Calculated properties

RbLuNiO3 [Cmcm] was studied in r²SCAN+U shifted to the HSE06 gap, where its long-wavelength index of refraction equals 1.84, its electronic part of the relative permittivity (ε_el) equals 3.39, its n(589 nm) equals 1.88, its birefringence in the long-wavelength limit equals 0.124, its refractive-index anisotropy at 589 nm equals 0.147 and its ν_d equals 26.
YCrWO6 [P-31c] was studied in r²SCAN+U shifted to the HSE06 gap, where its long-wavelength index of refraction equals 2.12, its electronic part of the relative permittivity (ε_el) equals 4.51, its n(589 nm) equals 2.19, its birefringence in the long-wavelength limit equals 0.093, its refractive-index anisotropy at 589 nm equals 0.102 and its ν_d equals 24.
Tl3Ho3US8 [R-3m] was studied in r²SCAN+rVV10 shifted to the HSE06 gap, where its long-wavelength index of refraction equals 2.36, its electronic part of the relative permittivity (ε_el) equals 5.55, its n(589 nm) equals 2.47, its birefringence in the long-wavelength limit equals 0.013, its refractive-index anisotropy at 589 nm equals 0.048 and its lowest photon energy with direct absorption coefficient α_dir ≥ 1 μm⁻¹ equals 2.40 eV.
MnNbVO6 [Cm] was studied in r²SCAN+U shifted to the HSE06 gap, where its long-wavelength index of refraction equals 2.30, its electronic part of the relative permittivity (ε_el) equals 5.29, its n(589 nm) equals 2.46, its birefringence in the long-wavelength limit equals 0.236, its refractive-index anisotropy at 589 nm equals 0.321 and its lowest photon energy with direct absorption coefficient α_dir ≥ 1 μm⁻¹ equals 2.50 eV.
Within r²SCAN+rVV10 shifted to the HSE06 gap, C14H8O4 [P21/c] is found to have a long-wavelength index of refraction of 2.01, an electronic part of the relative permittivity (ε_el) of 4.02, a n(589 nm) of 2.23, a birefringence in the long-wavelength limit of 0.412, a refractive-index anisotropy at 589 nm of 0.663 and a lowest photon energy with direct absorption coefficient α_dir ≥ 1 μm⁻¹ of 2.50 eV.
Within r²SCAN shifted to the HSE06 gap, BaIr2P2 [P3221] is found to have a long-wavelength index of refraction of 5.77, an electronic part of the relative permittivity (ε_el) of 33.3, a n(589 nm) of 4.02, a birefringence in the long-wavelength limit of 0.590, a refractive-index anisotropy at 589 nm of 1.393 and a lowest photon energy with direct absorption coefficient α_dir ≥ 1 μm⁻¹ of 0.50 eV.
Within r²SCAN+rVV10 shifted to the HSE06 gap, ScUBr6 [C2/m] is found to have a long-wavelength index of refraction of 2.02, an electronic part of the relative permittivity (ε_el) of 4.07, a n(589 nm) of 2.31, a birefringence in the long-wavelength limit of 0.172, a refractive-index anisotropy at 589 nm of 0.681 and a lowest photon energy with direct absorption coefficient α_dir ≥ 1 μm⁻¹ of 1.94 eV.
Within r²SCAN shifted to the HSE06 gap, MgBe2S3 [Cc] is found to have a long-wavelength index of refraction of 2.14, an electronic part of the relative permittivity (ε_el) of 4.58, a n(589 nm) of 2.20, a birefringence in the long-wavelength limit of 0.007, a refractive-index anisotropy at 589 nm of 0.008 and a ν_d of 29.
Within r²SCAN+rVV10 shifted to the HSE06 gap, C18H12BrN5O [P-1] is found to have a long-wavelength index of refraction of 1.82, an electronic part of the relative permittivity (ε_el) of 3.31, a n(589 nm) of 1.87, a birefringence in the long-wavelength limit of 0.129, a refractive-index anisotropy at 589 nm of 0.149 and a ν_d of 20.
AgBe4SbO7 [P63mc] was studied in r²SCAN shifted to the HSE06 gap, where its long-wavelength index of refraction equals 1.84, its electronic part of the relative permittivity (ε_el) equals 3.39, its n(589 nm) equals 1.86, its birefringence in the long-wavelength limit equals 0.001, its refractive-index anisotropy at 589 nm equals 0.001 and its ν_d equals 57.
Within r²SCAN+U shifted to the HSE06 gap, Sr2LaMoO6 [P21/c] is found to have a long-wavelength index of refraction of 2.15, an electronic part of the relative permittivity (ε_el) of 4.61, a n(589 nm) of 2.22, a birefringence in the long-wavelength limit of 0.058, a refractive-index anisotropy at 589 nm of 0.076 and a lowest photon energy with direct absorption coefficient α_dir ≥ 1 μm⁻¹ of 2.02 eV.
Within r²SCAN shifted to the HSE06 gap, Tl3Pu2TiS6 [C2/m] is found to have a long-wavelength index of refraction of 2.80, an electronic part of the relative permittivity (ε_el) of 7.85, a n(589 nm) of 3.33, a birefringence in the long-wavelength limit of 0.203, a refractive-index anisotropy at 589 nm of 0.722 and a lowest photon energy with direct absorption coefficient α_dir ≥ 1 μm⁻¹ of 1.81 eV.
Within r²SCAN shifted to the HSE06 gap, orthorhombic Sr2Ge [Pnma] is found to have a long-wavelength index of refraction of 3.58, an electronic part of the relative permittivity (ε_el) of 12.8, a n(589 nm) of 4.18, a birefringence in the long-wavelength limit of 0.077, a refractive-index anisotropy at 589 nm of 0.739 and a lowest photon energy with direct absorption coefficient α_dir ≥ 1 μm⁻¹ of 0.85 eV.
Within r²SCAN shifted to the HSE06 gap+SOC, GeSb2Se4 [R-3m] is found to have a long-wavelength index of refraction of 5.31, an electronic part of the relative permittivity (ε_el) of 28.2, a n(589 nm) of 5.65, a birefringence in the long-wavelength limit of 0.416, a refractive-index anisotropy at 589 nm of 1.468 and a lowest photon energy with direct absorption coefficient α_dir ≥ 1 μm⁻¹ of 0.65 eV.
KTl2BiCl6 [R3] was studied in r²SCAN shifted to the HSE06 gap+SOC, where its long-wavelength index of refraction equals 1.95, its electronic part of the relative permittivity (ε_el) equals 3.79, its n(589 nm) equals 2.02, its birefringence in the long-wavelength limit equals 0.034, its refractive-index anisotropy at 589 nm equals 0.038 and its ν_d equals 16.
Within r²SCAN+U+rVV10 shifted to the HSE06 gap, Rb3NaCr2Br9 [P-3m1] is found to have a long-wavelength index of refraction of 2.88, an electronic part of the relative permittivity (ε_el) of 8.28, a n(589 nm) of 1.90, a birefringence in the long-wavelength limit of 1.653, a refractive-index anisotropy at 589 nm of 1.011 and a lowest photon energy with direct absorption coefficient α_dir ≥ 1 μm⁻¹ of 0.43 eV.
Within r²SCAN+rVV10 shifted to the HSE06 gap, C15H16O4S [P-1] is found to have a long-wavelength index of refraction of 1.74, an electronic part of the relative permittivity (ε_el) of 3.04, a n(589 nm) of 1.78, a birefringence in the long-wavelength limit of 0.270, a refractive-index anisotropy at 589 nm of 0.301 and a ν_d of 25.
CaCu2SnS4 [I-42m] was studied in r²SCAN shifted to the HSE06 gap, where its long-wavelength index of refraction equals 2.53, its electronic part of the relative permittivity (ε_el) equals 6.40, its n(589 nm) equals 2.89, its birefringence in the long-wavelength limit equals 0.026, its refractive-index anisotropy at 589 nm equals 0.023 and its lowest photon energy with direct absorption coefficient α_dir ≥ 1 μm⁻¹ equals 1.91 eV.
Within r²SCAN shifted to the HSE06 gap, Nd2WO6 [P212121] is found to have a long-wavelength index of refraction of 2.07, an electronic part of the relative permittivity (ε_el) of 4.30, a n(589 nm) of 2.13, a birefringence in the long-wavelength limit of 0.035, a refractive-index anisotropy at 589 nm of 0.038 and a ν_d of 30.
Within r²SCAN+rVV10 shifted to the HSE06 gap, C19H13ClO [Pc] is found to have a long-wavelength index of refraction of 1.95, an electronic part of the relative permittivity (ε_el) of 3.79, a n(589 nm) of 2.11, a birefringence in the long-wavelength limit of 0.556, a refractive-index anisotropy at 589 nm of 0.756 and a ν_d of 5.5.
Within r²SCAN+U shifted to the HSE06 gap, FeScO3 [Pnma] is found to have a long-wavelength index of refraction of 2.24, an electronic part of the relative permittivity (ε_el) of 5.04, a n(589 nm) of 2.34, a birefringence in the long-wavelength limit of 0.093, a refractive-index anisotropy at 589 nm of 0.110 and a ν_d of 18.
C8H20Cl3NPd [Immm] was studied in r²SCAN+rVV10 shifted to the HSE06 gap, where its long-wavelength index of refraction equals 1.65, its electronic part of the relative permittivity (ε_el) equals 2.72, its n(589 nm) equals 1.68, its birefringence in the long-wavelength limit equals 0.148, its refractive-index anisotropy at 589 nm equals 0.174 and its ν_d equals 29.
CaSc2Se4 [Cmcm] was studied in r²SCAN shifted to the HSE06 gap, where its long-wavelength index of refraction equals 2.73, its electronic part of the relative permittivity (ε_el) equals 7.47, its n(589 nm) equals 3.15, its birefringence in the long-wavelength limit equals 0.037, its refractive-index anisotropy at 589 nm equals 0.150 and its lowest photon energy with direct absorption coefficient α_dir ≥ 1 μm⁻¹ equals 2.03 eV.
Within r²SCAN shifted to the HSE06 gap, BaAcBS4 [P21/m] is found to have a long-wavelength index of refraction of 2.29, an electronic part of the relative permittivity (ε_el) of 5.27, a n(589 nm) of 2.39, a birefringence in the long-wavelength limit of 0.052, a refractive-index anisotropy at 589 nm of 0.060 and a ν_d of 20.
CsNaPdBi2 [Cmcm] was studied in r²SCAN shifted to the HSE06 gap+SOC, where its long-wavelength index of refraction equals 3.87, its electronic part of the relative permittivity (ε_el) equals 14.9, its n(589 nm) equals 2.77, its birefringence in the long-wavelength limit equals 0.270, its refractive-index anisotropy at 589 nm equals 0.762 and its lowest photon energy with direct absorption coefficient α_dir ≥ 1 μm⁻¹ equals 0.88 eV.
Within r²SCAN+rVV10 shifted to the HSE06 gap, RbLaSe4 [P4/nbm] is found to have a long-wavelength index of refraction of 2.49, an electronic part of the relative permittivity (ε_el) of 6.20, a n(589 nm) of 2.73, a birefringence in the long-wavelength limit of 0.456, a refractive-index anisotropy at 589 nm of 0.618 and a lowest photon energy with direct absorption coefficient α_dir ≥ 1 μm⁻¹ of 2.39 eV.
Mn3OF5 [C2/m] was studied in r²SCAN+U shifted to the HSE06 gap, where its long-wavelength index of refraction equals 1.79, its electronic part of the relative permittivity (ε_el) equals 3.21, its n(589 nm) equals 2.04, its birefringence in the long-wavelength limit equals 0.454, its refractive-index anisotropy at 589 nm equals 0.937 and its lowest photon energy with direct absorption coefficient α_dir ≥ 1 μm⁻¹ equals 2.51 eV.
Within r²SCAN+rVV10 shifted to the HSE06 gap, Bi2CuSbSe5 [Cmc21] is found to have a long-wavelength index of refraction of 4.22, an electronic part of the relative permittivity (ε_el) of 17.8, a n(589 nm) of 4.93, a birefringence in the long-wavelength limit of 0.481, a refractive-index anisotropy at 589 nm of 0.538 and a lowest photon energy with direct absorption coefficient α_dir ≥ 1 μm⁻¹ of 0.79 eV.
Li3Y3VS8 [R-3m] was studied in r²SCAN shifted to the HSE06 gap, where its long-wavelength index of refraction equals 2.49, its electronic part of the relative permittivity (ε_el) equals 6.21, its n(589 nm) equals 2.71, its birefringence in the long-wavelength limit equals 0.225, its refractive-index anisotropy at 589 nm equals 0.253 and its lowest photon energy with direct absorption coefficient α_dir ≥ 1 μm⁻¹ equals 1.69 eV.
K4CdF6 [R-3c] was studied in r²SCAN shifted to the HSE06 gap, where its long-wavelength index of refraction equals 1.43, its electronic part of the relative permittivity (ε_el) equals 2.05, its n(589 nm) equals 1.44, its birefringence in the long-wavelength limit equals 0.006, its refractive-index anisotropy at 589 nm equals 0.006 and its ν_d equals 88.
Within r²SCAN shifted to the HSE06 gap, AgAsS2 [R-3] is found to have a long-wavelength index of refraction of 2.75, an electronic part of the relative permittivity (ε_el) of 7.57, a n(589 nm) of 3.03, a birefringence in the long-wavelength limit of 0.341, a refractive-index anisotropy at 589 nm of 0.439 and a lowest photon energy with direct absorption coefficient α_dir ≥ 1 μm⁻¹ of 2.49 eV. In experiments on it, the refractive index is 2.6 (trechmannite, at 671 nm, lithium light) and the size of the birefringence is 0.05 (trechmannite, at 589 nm).
Cu3Co3Te2O12 [I213] was studied in r²SCAN+U shifted to the HSE06 gap, where its long-wavelength index of refraction equals 2.09, its electronic part of the relative permittivity (ε_el) equals 4.38, its n(589 nm) equals 2.19, its ν_d equals 10, its lowest photon energy with direct absorption coefficient α_dir ≥ 1 μm⁻¹ equals 2.86 eV and its calculated blueshift of the absorption onset from the bandgap equals 0.25 eV.